First-principles data

r²SCAN+rVV10 run on F-terminated Si(100)-(2×1) (one F per dimer atom), etch step F2(g) → F (on a further Si) + F (on the site's neighbour Si and the site's own Sn), with the surface's Si-Sn (the named bond) parted (the first reaction of F2 near the Sn-Si back bond of (*Si)2SnF2; once the site has reacted with 1 F2; Sn in place of the reacting Si atom), 1.18 nm² surface cell (remark: the saddle may be that of another motion) finished: barrier ZPE correction (referenced to the adsorbed initial state) = -0.01 eV, zero-point energy correction to the TS energy with respect to the isolated reactants = 0.01 eV
r²SCAN+rVV10 run on hydroxylated anatase TiO2(001) bearing 4.7 terminal OH groups per nm², etch step *Ti + *OH + HF(g) + H2O(g) → *Ti-F + H2O(g) + H2O(g) (HF turning OH into H2O, with H2O as the proton's relay), 1.28 nm² surface cell finished: ZPE correction to Ea (from the adsorbed state) = -0.01 eV, ZPE correction to the transition-state energy (vs. separated reactants) = 0.16 eV, ZPE correction to the co-adsorption energy of the two molecules in the pre-reaction state = 0.17 eV
r²SCAN+rVV10 run on amorphous Si3N4 with 4.3 NH2 and 4.3 NH per nm², etch step (*N)3SiF + H2O(g) → (*N)2SiF(OH) + *NH (H2O breaking the Si-N back bond), bonded neighbors of one Si in the initial state: F (1.59 Å), N (1.73 Å), N (1.76 Å), N (1.78 Å), lateral cell area 1.16 nm² (remark: one patch of a glass that a learned potential made; one site of one small amorphous model; the surface is metastable, as it has a lower form) finished: ZPE correction to Ea (from the adsorbed state) = -0.06 eV, ZPE correction to the transition-state energy (vs. separated reactants) = 0.02 eV, ZPE contribution to the adsorption energy of the unreacted adsorbed state = 0.09 eV
r²SCAN+rVV10 run on β-ZrF4 (100) surface, ligand transfer F* + SiCl4 → Cl* + SiFCl3, which hands Cl to a top Zr atom (originally bonded to 6 F), 1.54 nm² surface cell finished: ZPE correction to Ea (from the adsorbed state) = 0.00 eV, ZPE correction to the transition-state energy (vs. separated reactants) = 0.03 eV, ZPE contribution to the adsorption energy of the unreacted adsorbed state = 0.03 eV
r²SCAN+rVV10 run on amorphous SiO2 surface bearing 1.4 free OH groups per square nanometer, etch step (*O)SiF3 + HF(g) → *OH + SiF4(g) (HF breaking the last Si-O back bond; once the site has reacted with 2 HF), Si site with initial Si-F bond lengths of 1.56, 1.57 and 1.58 Å and Si-O of 1.59 Å, cleavage of the 1.59 Å bond, 1.45 nm² surface cell (remark: one patch of a glass that a learned potential made; one site of one small amorphous model; the surface is metastable, as it has a lower form) finished: barrier ZPE correction (referenced to the adsorbed initial state) = -0.10 eV, zero-point energy correction to the TS energy with respect to the isolated reactants = 0.00 eV, ZPE(adsorbed reactant state) − ZPE(separated reactants) = 0.09 eV, vibrational zero-point energy of the separated products relative to that of the separated reactants = 0.06 eV
r²SCAN+rVV10 run on Nb(110) with 3.3×10¹⁴ F/cm² on its terrace, etch step *NbF3 + *F → NbF4(g) (the Nb is an adatom, and takes F from the terrace), 1.23 nm² surface cell (remark: the initial surface has a lower form) finished: zero-point-energy contribution to the activation barrier = -0.03 eV
r²SCAN+rVV10 run on clean Si0.5Ge0.5(001)-(2×1) surface, pseudomorphically strained to Si (−2.0% strain), reaction As (adatom) + Si (top layer) → As (top layer) + Si (adatom) (an adatom's exchange into the top layer), 2.36 nm² surface cell (remark: one random arrangement of the alloy) finished: ZPE contribution to the activation energy = -0.03 eV, ZPE(final state) − ZPE(initial state) = -0.01 eV
r²SCAN+rVV10 run on H-covered Si(001)-(2×1) whose reaction site has one C atom directly underneath, reaction GeH4(g) + H* → GeH3* + H2(g) (exchange with a surface group; the molecule's Ge atom gives one of its own H atoms to the leaving group, and takes the surface's) at a surface Si atom, 2.36 nm² surface cell finished: zero-point vibrational contribution to the activation energy out of the adsorbed precursor state = -0.12 eV, ZPE correction to the transition state energy, referenced to the separated reactants = -0.09 eV, change in the pre-reaction adsorption energy on including ZPE = 0.03 eV, zero-point vibrational contribution to the energy of reaction, from isolated reactants to isolated products = -0.11 eV
r²SCAN+rVV10 run on amorphous HfO2 with 6.7 F per nm², ligand transfer F* + AlCl(CH3)2 → CH3* + AlFCl(CH3), which hands CH3 to a top Hf atom (originally bonded to 5 F and 1 O), 1.19 nm² cell (remark: one patch of a glass that a learned potential made; the surface is metastable, as it has a lower form) finished: ZPE correction to Ea (from the adsorbed state) = -0.02 eV, ZPE correction to the transition-state energy (vs. separated reactants) = 0.05 eV, ZPE contribution to the adsorption energy of the unreacted adsorbed state = 0.07 eV, difference in zero-point vibrational energy between the separated products and the separated reactants = 0.00 eV
r²SCAN+rVV10 run on clean Ge(001)-2×1 with −1.5% in-plane biaxial strain, reaction GeH4(g) → GeH3* + H* (dissociative adsorption) at the two atoms of one dimer (bare Ge and bare Ge), 2.48 nm² surface cell finished: zero-point vibrational contribution to the activation energy out of the adsorbed precursor state = -0.05 eV, ZPE correction to the transition state energy, referenced to the separated reactants = -0.03 eV, change in the pre-reaction adsorption energy on including ZPE = 0.02 eV, ΔE_ZPE of the product state, referenced to the separated reactants = 0.03 eV
r²SCAN+rVV10 run on Si(001)-(2×1), bare except at the reaction site, reaction GeH3* → GeH2* + H* (decomposition of an adsorbed fragment; the group's H moves to a surface Si atom that is three or more bonds from its site, and its Ge atom bonds to a surface Si atom that is two bonds from its site) at the two atoms of one dimer (Si-GeH3 and Ge-H), 2.36 nm² surface cell (remark: a bare dimer is flat rather than buckled in some state; a structure isn't fully relaxed; other bonds change too; the saddle covers only part of the step) finished: ZPE contribution to the activation energy = -0.11 eV
r²SCAN+rVV10 run on clean Cu(100) slab, etch step CHF3(g) → CHF2 (on 1 Cu) + F (on 3 Cu) (CHF3 breaking its C-F bond), 1.01 nm² surface cell finished: ZPE correction to Ea (from the adsorbed state) = -0.12 eV, ZPE correction to the transition-state energy (vs. separated reactants) = -0.11 eV, ZPE contribution to the adsorption energy of the unreacted adsorbed state = 0.01 eV, zero-point contribution to the reaction energy, referenced to the separated reactants and taken to the product = -0.09 eV
r²SCAN+rVV10 run on clean rhodium (111) surface, reaction C5H5* → C5H4* + H* (ligand's decomposition on a metal; following CpH → C5H5* + H), 0.99 nm² surface cell (remark: r2SCAN+rVV10's magnetism here may be an artefact) finished: ZPE contribution to the activation energy = -0.18 eV, ZPE(final state) − ZPE(initial state) = -0.17 eV
r²SCAN+rVV10 run on 5-fold site on the GaF3(01-12) surface, ligand transfer F* + SiHCl(CH3)2 → Cl* + SiHF(CH3)2, which hands Cl to a top Ga atom (originally bonded to 5 F), 2.01 nm² surface cell finished: ZPE correction to Ea (from the adsorbed state) = -0.01 eV, ZPE correction to the transition-state energy (vs. separated reactants) = 0.03 eV, ZPE contribution to the adsorption energy of the unreacted adsorbed state = 0.04 eV
r²SCAN+rVV10 run on clean Si0.75Ge0.25(001)-2×1, strained to the lattice of Si (−1.0%), reaction Al (adatom) + Si (top layer) → Al (top layer) + Si (adatom) (an adatom's exchange into the top layer), 2.36 nm² cell (remark: one random arrangement of the alloy) finished: ZPE contribution to the activation energy = -0.02 eV, ZPE(final state) − ZPE(initial state) = 0.00 eV
r²SCAN+rVV10 run on hydroxylated wurtzite ZnO(0001), with 5.6 bridging OH per nm², reaction O-H* + O-Sn(NMe2)3* → (O)2Sn(NMe2)2* + HNMe2 (later ligand exchange; following O-H* + Sn(NMe2)4 → O-Sn(NMe2)3* + HNMe2; the grafted Sn is bonded to one O and one OH of the surface), 1.08 nm² cell (remark: the polar slab has an unscreened field) finished: ZPE contribution to the activation energy = -0.10 eV, ΔZPE of reaction (to separated products) = 0.04 eV